DFT results

According to r2SCAN meta-GGA, monoclinic Ce4CS3 (space group P2/c, no. 13) has an average Bader volume per Ce atom of 21.1 Å³, an average Bader volume per C atom of 20.5 Å³ and an average Bader volume per S atom of 27.1 Å³.

At the r2SCAN meta-GGA level, orthorhombic Zr3TaRu4 (space group Pmmm, no. 47) shows a CIELAB lightness L* of 77, a CIE 1976 a* coordinate of 0.00, a colour coordinate b* of 0.00 and a CIE 1976 a,b chroma of 1.

According to r²SCAN+rVV10, tetragonal RaAgTeF (space group P4/nmm, no. 129) has an electron DOS effective mass of 0.24 mₑ, an effective conduction band density of states (300 K) of 2.9e+18 cm⁻³, an energy offset of the second conduction band from the first of 0.30 eV, a hole eff. mass of 0.66 mₑ, a DOS effective mass m*_DOS (holes) of 2.3 mₑ and an effective density of states at the valence band edge at 300 K of 9e+19 cm⁻³.

According to r2SCAN meta-GGA, tetragonal CaPtCuGa2 (space group I-4m2, no. 119) has a CIELAB lightness L* of 86, a CIE 1976 a* coordinate of -2, a colour coordinate b* of 14 and a CIE 1976 a,b chroma of 14.

According to r²SCAN+U, tetragonal Mg2VF6 (space group P4_2/mnm, no. 136) has an effective density of states at the valence band edge at 300 K of 9.9e+20 cm⁻³ and a splitting between the top valence band and the next same-spin band of 0.00 eV.

When InP3O9 (Cc) is measured, the density is 3.44 g/cm³ (monoclinic, calculated from lattice parameters). At the r2SCAN meta-GGA level, monoclinic InP3O9 (space group Cc, no. 9) shows a G-modulus of 35.6 GPa, a modulus of elasticity in tension of 86.3 GPa, a Poisson's ratio (μ) of 0.21, a mass density of 3.37 g/cm3, an incompressibility K of 47.2 GPa and a universal anisotropic index of 0.46.

According to r²SCAN+rVV10, monoclinic Rb2TlNpS4 (space group P2/m, no. 10) has a largest on-site spin moment (sphere-integrated) of 2.61 μ_B.

At the r2SCAN meta-GGA level, orthorhombic Cs2LiPO4 (space group Cmc2_1, no. 36) shows an electron effective mass along b of 0.40 mₑ, an electron effective mass along c of 0.46 mₑ and an electron effective mass along [100] of 0.51 mₑ.

According to r²SCAN+rVV10, C10H11N3OS (space group P-1) has an effective mass of electrons of 6.30 mₑ.

At the r2SCAN meta-GGA level, monoclinic KTbP4O12 (space group P2_1, no. 4) shows a principal EFG component Vzz at the K site of 2.45 ×10²¹ V/m², a η of the EFG at K of 0.74, a magnitude of the K quadrupole coupling constant of 3.58 MHz and a highest K NQR frequency of 1.94 MHz.

At the r²SCAN+SOC level, Mg3Te4O11 (space group P-1) shows an energy separation of the spin-split valence bands of 0.00 meV, a valence-band linear Rashba/Dresselhaus spin-splitting coefficient of 0.00 eV Å, a conduction-band spin splitting of 0.00 meV and a conduction-band spin-splitting constant α of 0.00 eV Å.

At the r2SCAN meta-GGA level, orthorhombic CeEuPt2Ge4 (space group Amm2, no. 38) shows a principal EFG component Vzz at the Eu site of 4.59 ×10²¹ V/m², a η of the EFG at Eu of 0.37, a magnitude of the Eu quadrupole coupling constant of 100 MHz and a highest Eu NQR frequency of 29.3 MHz.